- O3≡Si• dangling bond near the SiO2/Si0.75Ge0.25(001) interface, with the Si0.75Ge0.25 pseudomorphically strained to Si, 3.6 Å into the amorphous SiO2 from interface 2, total charge 0, reaction: Si• + HF → Si-F + H: HISS (remark: one path at one site in one model; the released atom ends up bonded, not free; not checked against measurements) energy of the initial state relative to the neutral dangling bond alone and HF in the gas -0.36 eV, energy of the transition state relative to the neutral dangling bond alone and HF in the gas 0.84 eV, reaction energy from separated reactants to separated products -1.14 eV
- Si3≡Si• dangling bond near the Al2O3/Si(001) interface, 0.9 Å into the Si from interface 1, the upper (001) face of Si against Al2O3, total charge 0, reaction: Si• + HF → Si-F + H: r²SCAN+rVV10 (remark: one path at one site in one model; the start was held apart, and is no minimum; the released atom ends up bonded, not free; the path dips below its start; not checked against measurements) energy of the initial state relative to the neutral dangling bond alone and HF in the gas -0.55 eV